MgCaF₄ in I4₁md, #109, copper substitutional on calcium, 1 of 4 replaced | r2SCAN | substitution energy E_sub: 7.12 eV
ordered MgSn₀.₂₅Si₀.₇₅N₂ in C2, #5, germanium substitutional on silicon (site 2 of 2), 1 of 6 replaced | PBEsol+D3(BJ) (remark: doubtful: it includes the strain energy of another functional's geometry) | substitution energy E_sub: 2.40 eV
Na2CdPb in F-43m, Bi substituting for Cd, 1 in 8 | PBEsol | substitution energy E_sub: 0.20 eV
GaCuI₄ in I4̄, #82, zinc substitutional on copper, 1 of 5 replaced | PBEsol (remark: doubtful) | substitution energy E_sub: 0.39 eV
ordered Mg₀.₅Zn₀.₅O in Pmc2₁, #26, silver substitutional on magnesium, 1 of 8 replaced | r2SCAN+D3(BJ)-ATM | substitution energy E_sub: 6.81 eV
rock-salt ZrN, phosphorus substitutional on nitrogen, 1 of 16 replaced | PBE (remark: doubtful: it includes the strain energy of another functional's geometry) | substitution energy E_sub: 2.95 eV
MoSTe, bismuth substitutional on tellurium in a sheet, 1 of 12 replaced | PET-OMat-S+D3(BJ) (machine-learned potential) | substitution energy E_sub: 0.87 eV
ordered Al₀.₂₅In₀.₇₅N in P4̄3m, #215, cadmium substitutional on aluminum, 1 of 4 replaced | SevenNet-l3i5 (machine-learned potential) | substitution energy E_sub: 4.30 eV
TiSSe, chlorine substitutional on sulfur in a sheet, 1 of 12 replaced | PBE (remark: doubtful: it includes the strain energy of another functional's geometry) | substitution energy E_sub: -0.51 eV
NbW2CrP2 in P4mm, Mn substituting for Nb, 1 in 4 | r2SCAN (remark: doubtful: it includes the strain energy of another functional's geometry) | substitution energy E_sub: 1.28 eV
MnS in R-3m, Fe substituting for Mn, 1 in 14 | PBE | substitution energy E_sub: 0.93 eV
ordered GeS₁.₅Se₀.₅, tellurium substitutional on sulfur (site 2 of 3) in a sheet, 1 of 18 replaced | PBE | substitution energy E_sub: 0.60 eV
alpha-AlTi₃C₂, silicon substitutional on carbon, 1 of 16 replaced | PBE | substitution energy E_sub: 3.50 eV
Ga₃In₄P₆As in Cm, #8, selenium substitutional on phosphorus (site 5 of 6), 1 of 12 replaced | PBEsol (remark: doubtful) | substitution energy E_sub: 0.27 eV
La2Ti2O7 in Cmc21, Y substituting for La (12-fold site), 1 in 8 | r2SCAN | substitution energy E_sub: -0.16 eV
AlIn₂N₃ in P3m1, #156, mercury substitutional on aluminum, 1 of 4 replaced | r2SCAN | substitution energy E_sub: 5.74 eV
zinc-blende AlSb, arsenic substitutional on antimony, 1 of 16 replaced | revTPSS (remark: doubtful: it includes the strain energy of another functional's geometry) | substitution energy E_sub: -0.56 eV
fergusonite YNbO4 in C2/c, Ta substituting for Nb, 1 in 4 | LDA (remark: doubtful: it includes the strain energy of another functional's geometry) | substitution energy E_sub: -0.69 eV
SnCu₄P₁₀ in R3m, #160, germanium substitutional on phosphorus (site 1 of 4), 1 of 20 replaced | LDA (remark: doubtful: it includes the strain energy of another functional's geometry) | substitution energy E_sub: 1.11 eV
SnPtS4 in P3m1, Ga substituting for Pt, 1 in 4 | PET-OMat-S (machine-learned potential) (remark: doubtful: it includes the strain energy of another functional's geometry) | substitution energy E_sub: 0.39 eV
InKTe₂ in I4/mcm, #140, lead substitutional on indium, 1 of 8 replaced | r2SCAN (remark: doubtful: it includes the strain energy of another functional's geometry) | substitution energy E_sub: 1.04 eV
ordered GaSe₀.₂₅S₀.₇₅ in P1, #1, mercury substitutional on gallium (site 2 of 4), 1 of 16 replaced | PBE+rVV10L (remark: doubtful: it includes the strain energy of another functional's geometry) | substitution energy E_sub: 1.69 eV
SnGe2SSe2 in P3m1, P substituting for S, 1 in 4 | PET-MAD-S 1.6 (machine-learned potential) (remark: doubtful: it relaxed to a cell whose proportions differ from the given one's by over 8%) | substitution energy E_sub: 0.97 eV
GeSi7 in R3m, Ga substituting for Si (site 1 of 7), 1 in 28 | PET-OMat-S (machine-learned potential) | substitution energy E_sub: 0.39 eV